Within r²SCAN, Sc10RuAl3 (P63/mmc) is found to have a Re(ε) at 633 nm of -3.0 and an ε_2 at 633 nm of 22.
Within r2SCAN shifted to the HSE06 gap+SOC, CsRbAt2O6 (Pm) is found to have a long-wavelength index of refraction of 2.21, a high-frequency dielectric constant of 4.89, an index of refraction at 589 nm of 2.41, an optical birefringence (λ → ∞) of 0.172, a birefringence at a wavelength of 589 nm of 0.249 and an energy at which direct absorption first reaches 1 per micrometre of 1.86 eV.
Pd4SnSb3 (Imm2, No. 44) was studied in r²SCAN, where its N(E_F) equals 0.36 per eV per atom.
HfTi2Ga4 (I4/mmm) was studied in r²SCAN, where its unscreened free-carrier plasma energy ħω_p equals 3.98 eV, its minimum unscreened plasma energy over polarizations equals 3.34 eV, its first (lowest) plasmon energy equals 16.46 eV, its solar absorptance α_s (opaque) equals 48 %, its daylight transmission at 10 nm thickness equals 25 % and its hyperbolic bandwidth equals 0.00 eV.
Within r2SCAN+rVV10, C5H11Cl2O3V (P-1, No. 2) is found to have a hole effective mass at 17° from the normal to the bc plane of 8.0 mₑ, a m_h* (13° from c) of 26 mₑ and a hole mass m_h at 13° off the b-axis of 44 mₑ.
C9H10ClN3O (P-1, No. 2) was studied in r2SCAN+SOC, where its r2SCAN gap with SOC equals 3.26 eV.
Zr2NiOsBi2 (I-42d, No. 122) was studied in r²SCAN, where its average Bader volume of Zr equals 15.6 Å^3, its average Bader volume of Ni equals 17.3 Å^3, its average Bader volume of Os equals 25.1 Å^3 and its average Bader volume of Bi equals 27.3 Å^3.
FeInF5 (Immm, No. 71) was studied in r2SCAN+U shifted to the HSE06 gap, where its energy at which direct absorption first reaches 1 per micrometre equals 5.74 eV, its theoretical onset–gap separation (E_onset − E_gap) equals 2.63 eV, its energy at which direct absorption first reaches 10 per micrometre equals 6.85 eV, its α at 589 nm (direct transitions only) equals 0.00 per μm and its ideal solar cell efficiency for a 0.5 μm thick absorber with direct absorption only equals 0.0 %.
Sc5Co2Ga (I4/mcm, No. 140) was studied in r²SCAN, where its maximum spin moment within an atomic sphere equals 0.90 μ_B and its stabilization energy of the best altermagnetic state over the best competing magnetic state equals -9.5 meV per magnetic atom.
Within r²SCAN, Y4PdPt2 (R-3m, No. 166) is found to have an Im ε_inter at ħω = 3 eV of 5.8 and an Im ε_inter at ħω = 5 eV of 11.
Within r²SCAN, Mg14ZnIn (P4/mmm, No. 123) is found to have a shortest Mg–Zn bond length of 3.06 Å, a Mg–Mg nearest-neighbor distance of 3.09 Å and a shortest Mg–In bond length of 3.11 Å.
BaRhNbO6 (C2) was studied in r²SCAN, where its formation enthalpy equals -2.16 eV/atom.
BiPdSbO6 (P312, No. 149) was studied in r²SCAN, where its incompressibility equals 151 GPa.
Co2FeGeO6 (R3, No. 146) was studied in r2SCAN+U, where its incompressibility equals 217 GPa.
MnBO3 (C2/c, No. 15) was studied in r2SCAN+U, where its N_V (300 K) equals 7.7e+19 cm⁻³, its VB1–VB2 splitting in the spin channel of the VBM equals 1.06 eV and its energy spacing ΔE between the α- and β-spin valence-band tops equals 1.26 eV.
GeOSe (P21/c, No. 14) was studied in r2SCAN+rVV10, where its hole density-of-states effective mass equals 4.5 mₑ, its N_V (300 K) equals 2.4e+20 cm⁻³ and its E(VB) − E(VB−1) equals 0.14 eV.